the gas-phase dissociative ionization e⁻ + GaMe2(NMe2) → GaMe(NMe2) + CH3⁺ + 2 e⁻ by B2GP-PLYP-D3(BJ)//ωB97X-D3(BJ) (remark: not checked against measurements) → thermodynamic threshold (T = 0 K) 13.00 eV
3C-SiC (space group F-43m), Na in an interstitial position (Na_i), q = +1, defect density 1×10²⁰ cm⁻³, without phonon-carrier scattering by HSE06 (partly with r2SCAN force constants) + T-matrix and Boltzmann transport (remark: the same calculation in r2SCAN missed its lab check on dopants that give free carriers; the defect's scattering is probably a little low; may not be converged in the phonon mesh) → 300 K lattice thermal conductivity with phonon MFPs boundary-limited to 20 nm 28.3 W/(m K), 300 K lattice thermal conductivity with phonon MFPs boundary-limited to 100 nm 63.4 W/(m K), 300 K lattice thermal conductivity with phonon MFPs boundary-limited to 1000 nm 130 W/(m K)